DFT results

LAK on r2SCAN geometries run on non-crystalline In–Ga–Zn oxide with [In]:[Ga]:[Zn] = 1:2:1, Zn atom (bonded to 5 O; 3.99 Å from the defect) at interstitial H (charge +1; as a hydroxyl; nearest metals Ga at 2.5 Å, Ga at 2.5 Å, Zn at 2.9 Å, In at 3.0 Å and In at 4.0 Å) (remark: such values missed their lab check; a learned potential made the glass; includes a lasting rearrangement of the glass) finished: ⁶⁷Zn quadrupolar coupling constant C_Q = 15.3 MHz
r2SCAN run on wurtzite gallium nitride, boron-for-gallium substitution paired with a lithium-for-gallium substitution (B_{Ga}–Li_{Ga}), charge -2, C1 symmetry, atom: the defect's B, with 4 N as neighbours (remark: further local modes may be missing) finished: maximum eigenvalue of the atom's 3×3 on-site Hessian block (all other atoms frozen) = 21.0 eV/Å², intermediate principal value of the onsite force-constant tensor Φii (all other atoms clamped) = 13.7 eV/Å², lowest eigenvalue of the single-atom Hessian (all other atoms frozen) = 12.7 eV/Å²
transition-state theory on RPBE//r2SCAN+rVV10 run on fluorinated m-HfO2(-111) with 18.3 F/nm², ligand transfer F* + Al(CH3)3 → CH3* + AlF(CH3)2, which hands CH3 to a top Hf atom (originally bonded to 5 F and 3 O; already with 1 CH3 in place of as many F), 1.31 nm² cell (remark: r2SCAN+rVV10 missed its lab check on barriers; a higher saddle may lie on the way; a surface atom is also pulled from its site; the starting surface has a lower form; the surface is metastable, as it has a lower form) finished: log10 of the reaction rate per free site (s⁻¹) from the gas at 1 Torr and 150 °C = -11.6, log10 of the reaction rate per free site (s⁻¹) from the gas at 1 Torr and 250 °C = -9.6, log10 of the reaction rate per free site (s⁻¹) from the gas at 1 Torr and 350 °C = -8.2
r2SCAN run on SiC (F-43m), in compression along [111], other stresses relaxed (remark: on a k-mesh that may miss the band edges) finished: theoretical band gap at 22% compressive strain = 0.00 eV, theoretical band gap at 24% compressive strain = 0.00 eV, theoretical band gap at 26% compressive strain = 0.00 eV, theoretical band gap at 28% compressive strain = 0.00 eV
harmonic transition-state theory on r2SCAN+rVV10//rev-vdW-DF2 run on reaction Hf(MeCp)(NH2)* → Hf(MeCp)* + NH2* on Hf/N-terminated HfN(100) (remark: the same calculation in rev-vdW-DF2 missed its lab check on barriers) finished: decadic logarithm of the forward rate coefficient in s⁻¹ at 200 °C = -2.7, decadic logarithm of the forward rate coefficient in s⁻¹ at 300 °C = 0.0, decadic logarithm of the forward rate coefficient in s⁻¹ at 400 °C = 1.9, log10 of the backward rate constant in site⁻¹ s⁻¹ at 300 °C and unit coverages = 10.0
r2SCAN+rVV10//rev-vdW-DF2 run on TiSi2(s) formation via TiCl4(g) + 8 SiH2I2(g) → TiSi2(s) + 4 SiI4(g) + 2 SiCl2(g) + 8 H2(g) (remark: this method missed its lab check, putting depositions too far uphill) finished: ΔE_rxn (electronic) = 3.39 eV, thermodynamic driving force as ΔG of reaction at 200 °C, each gas at 1 bar = 0.97 eV, thermodynamic driving force as ΔG of reaction at 300 °C, each gas at 1 bar = 0.53 eV, thermodynamic driving force as ΔG of reaction at 400 °C, each gas at 1 bar = 0.08 eV
HSE06 run on ordered Hf0.5Zr0.5O2 (#7), aluminum-for-zirconium substitution (Al_{Zr}), net spin 1 μB at charge 0 and 0 μB at charge -1 (remark: the same atoms are lower as another defect) finished: configuration-coordinate difference ΔQ between the q = 0 and q = -1 equilibrium geometries = 3.21 amu^½ Å, peak atomic displacement for the 0/-1 charge-state pair = 0.21 Å
HSE06+rVV10 on r2SCAN+rVV10 geometries run on Cd/1T-SnS2 monolayer with one upper-face S monovacancy (one Cd atom, no substrate) (remark: not checked against measurements; may not be converged; a lower state that displaces an atom of the sheet isn't counted) finished: Eb for penetration through the sheet, from the most stable site = 1.62 eV